Computed values

Within HSE06, Cu₂FeGa [P4/mmm, tetragonal] (on the lattice of FeNi2Ga) is found to have a density of states within about 0.2 eV of the Fermi level of 0.387 states/eV per atom, a spin polarisation near the Fermi level of -39.60 % and a largest spin moment on one atom of 2.970 μB.
B11 TiAg [P4/nmm] was studied in HSE06, where its density of states within about 0.2 eV of the Fermi level equals 0.284 states/eV per atom.
Cu₄MgZr [F4̄3m, cubic] was studied in revTPSS, where its density of states within about 0.2 eV of the Fermi level equals 0.439 states/eV per atom.
Within r2SCAN, Fe₂Ni₂Pt₃ [Cm, monoclinic] (-3% biaxial strain in the (010) plane, other dimensions held) is found to have a density of states within about 0.2 eV of the Fermi level of 0.756 states/eV per atom, a spin polarisation near the Fermi level of -55.02 % and a largest spin moment on one atom of 3.078 μB.
CTa₂Zn₂ [R3̄m, rhombohedral] was studied in BEEF-vdW, where its density of states within about 0.2 eV of the Fermi level equals 0.413 states/eV per atom.
Pt₃VZn₂ [P4/mmm, tetragonal] was studied in LAK, where its density of states within about 0.2 eV of the Fermi level equals 0.502 states/eV per atom.
Within MS1, ZrPd2Cu [I4/mmm] (-4.5% biaxial strain in the (110) plane) is found to have a density of states within about 0.2 eV of the Fermi level of 0.395 states/eV per atom and a mean Fermi velocity of 4.961 10⁵ m/s.
Within r2SCAN, Hg₅Sn₃ [P4/mmm, tetragonal] (remark: doubtful) is found to have a density of states within about 0.2 eV of the Fermi level of 0.400 states/eV per atom.
Br₆ScTi [R3̄, rhombohedral] (on the lattice of TiGaBr6) was studied in PBEsol, where its density of states within about 0.2 eV of the Fermi level equals 0.681 states/eV per atom, its spin polarisation near the Fermi level equals 99.97 % and its largest spin moment on one atom equals 0.846 μB.
AlCo₃Nb₂ [P4/mmm, tetragonal] (+1.5% biaxial strain in the (110) plane) was studied in PBEsol, where its density of states within about 0.2 eV of the Fermi level equals 0.889 states/eV per atom, its energy relative to the unstrained cell equals 4.519 meV/atom and its mean in-plane stress, positive in tension equals 3.731 GPa.
Within rSCAN, Zr4SiCdC2 [P-6m2] is found to have a density of states within about 0.2 eV of the Fermi level of 0.453 states/eV per atom.
CCr₄Cu₂N [Pmm2, orthorhombic] (-0.75% uniaxial strain along [001]) was studied in PBEsol, where its density of states within about 0.2 eV of the Fermi level equals 0.721 states/eV per atom, its largest spin moment on one atom equals 0.642 μB, its energy relative to the unstrained cell equals 0.672 meV/atom and its uniaxial stress, positive in tension equals -2.950 GPa.
Within r2SCAN, C₄Cr₂NbTa [P2/m, monoclinic] is found to have a density of states within about 0.2 eV of the Fermi level of 0.368 states/eV per atom, a spin polarisation near the Fermi level of 31.20 %, a shear modulus (Hill average) of 197.9 GPa, a Young's modulus (Hill average) of 475.0 GPa, a largest spin moment on one atom of 2.273 μB and a Poisson's ratio (Hill average) of 0.200.
Within PBEsol, ordered Sn₀.₅Ge₃.₅C [I4̄m2, tetragonal] (+1.5% uniaxial strain along [100]) (remark: doubtful) is found to have a density of states within about 0.2 eV of the Fermi level of 0.174 states/eV per atom.
As₃Co₄Eu [P4/mmm, tetragonal] (on the lattice of EuCo4P3) was studied in PBEsol, where its density of states within about 0.2 eV of the Fermi level equals 0.571 states/eV per atom, its spin polarisation near the Fermi level equals 12.12 % and its largest spin moment on one atom equals 6.648 μB.
VFe3PtNi [Pmm2] (at 2.5 GPa) was studied in GAM (remark: doubtful), where its density of states within about 0.2 eV of the Fermi level equals 0.956 states/eV per atom, its spin polarisation near the Fermi level equals -43.58 % and its largest spin moment on one atom equals 2.891 μB.
Within r2SCAN, AuBaGe₂Pd [I4̄m2, tetragonal] is found to have a density of states within about 0.2 eV of the Fermi level of 0.538 states/eV per atom.
UNiSb [P63/mmc] was studied in HSE06 (remark: doubtful: this method may have relaxed the cell to another structure than the given one), where its density of states within about 0.2 eV of the Fermi level equals 0.539 states/eV per atom.
PSb₃Ti [Pm, monoclinic] (+1% uniaxial strain along [010]) was studied in LDA, where its density of states within about 0.2 eV of the Fermi level equals 0.671 states/eV per atom, its energy relative to the unstrained cell equals 0.886 meV/atom and its uniaxial stress, positive in tension equals 0.992 GPa.
W [Cccm, orthorhombic] was studied in PBEsol, where its density of states within about 0.2 eV of the Fermi level equals 0.970 states/eV per atom.
Within OFR2, V₅W₃ [P4/mmm, tetragonal] is found to have a density of states within about 0.2 eV of the Fermi level of 1.124 states/eV per atom.
BiNb₂Ni [P2₁/m, monoclinic] was studied in HSE06, where its density of states within about 0.2 eV of the Fermi level equals 0.520 states/eV per atom.
Within AM05, NiPt₆Ru [P4/mmm, tetragonal] is found to have a density of states within about 0.2 eV of the Fermi level of 1.686 states/eV per atom, a spin polarisation near the Fermi level of -8.65 % and a largest spin moment on one atom of 0.483 μB.
Within r2SCAN, Ni2Cu4Al [R3m] (-2.4% biaxial strain in the (0001) plane) is found to have a density of states within about 0.2 eV of the Fermi level of 0.568 states/eV per atom and a largest spin moment on one atom of 0.449 μB.
Within rev-vdW-DF2, 2H-Se₂Ta (-2.4% uniaxial strain along [1-100]) is found to have a density of states within about 0.2 eV of the Fermi level of 0.799 states/eV per atom.
Cu₃W [Fm3̄m, cubic] (-3.6% biaxial strain in the (001) plane) was studied in HSE06 (remark: doubtful: the average over energy may be far from the value at the Fermi level itself, and can even change the other way), where its density of states within about 0.2 eV of the Fermi level equals 0.404 states/eV per atom.
CoTe [P4/nmm, tetragonal] was studied in rev-vdW-DF2, where its density of states within about 0.2 eV of the Fermi level equals 1.050 states/eV per atom and its mean Fermi velocity equals 2.759 10⁵ m/s.
FeO₅TeV₂ [Cm, monoclinic] was studied in r2SCAN+rVV10, where its density of states within about 0.2 eV of the Fermi level equals 0.595 states/eV per atom, its spin polarisation near the Fermi level equals 20.44 % and its largest spin moment on one atom equals 3.210 μB.
Within HSEsol, Ni₃Rh [Pmmn, orthorhombic] (remark: doubtful: the cell isn't fully relaxed) is found to have a density of states within about 0.2 eV of the Fermi level of 0.417 states/eV per atom, a spin polarisation near the Fermi level of -45.34 % and a largest spin moment on one atom of 1.132 μB.
Within PBEsol, CoHf₆S₂ [P6̄2m, hexagonal] is found to have a density of states within about 0.2 eV of the Fermi level of 0.540 states/eV per atom, a shear modulus (Hill average) of 77.49 GPa, a Young's modulus (Hill average) of 198.3 GPa, an elastic constant C11 of 237.7 GPa, an elastic constant C12 of 91.82 GPa and an elastic constant C13 of 114.2 GPa.
Within vdW-DF2, AlCoMnPt [F4̄3m, cubic] (+1% biaxial strain in the (110) plane) is found to have a density of states within about 0.2 eV of the Fermi level of 0.207 states/eV per atom, a mean Fermi velocity of 7.787 10⁵ m/s, a spin polarisation near the Fermi level of 95.42 % and a largest spin moment on one atom of 3.474 μB.
Within BEEF-vdW, Ti2PtNiCu2Al2 [P-4m2] is found to have a density of states within about 0.2 eV of the Fermi level of 0.488 states/eV per atom.